First-principles data

| compound | case | method | remark | result |
|---|---|---|---|---|
| Si→Se substitution at the NiSi(001)/Si(001) junction interface | impurity sheet density 1.12×10¹⁴ cm⁻² | r²SCAN | a nearly equal site gives another shift; an idealized interface; this method failed its lab check | Schottky barrier height for electrons 0.54 eV; p-type Schottky barrier height 0.24 eV |
| SrPd5(0001) (P6/mmm) grown on Ge(111) (Fd-3m) | - | r2SCAN+rVV10 | - | minimum atom–atom distance between film and substrate 2.35 Å; potential step due to the interface dipole 0.44 eV |
| HfO2–largely disordered Ta3Ca interface, with 4.5 interfacial O atoms per nm² | - | r²SCAN | a learned potential made the glass; this method failed its lab check | EWF 3.489 eV |
| PtAl2 on Ge(001) | - | r²SCAN | - | interfacial energy 0.96 J m⁻² |
| NiSi deposited on CdTe(001) | - | r²SCAN | - | interfacial energy 1.38 J m⁻² |
| Sn(100) (I41/amd) grown on CdS(11-20) (P63mc) | - | r2SCAN+rVV10 | - | minimum atom–atom distance between film and substrate 2.65 Å; potential step due to the interface dipole -0.61 eV |
| Tb0.8Si0.2O1.6 in contact with GaN | - | r2SCAN with hybrid band edges | a learned potential made the glass; this method failed a lab check: barrier for electrons; 4f levels left out | conduction band lineup (Tb0.8Si0.2O1.6 measured from GaN) 1.916 eV |
| NiSi2(111) contact to Si(111) in the type-B epitaxial orientation, with tellurium substituted for silicon at the interface | impurity sheet density 1.95×10¹⁴ cm⁻² | HSE | an idealized interface; the same calculation in r2SCAN failed its lab check | Schottky barrier height for electrons 0.29 eV; p-type Schottky barrier height 0.86 eV |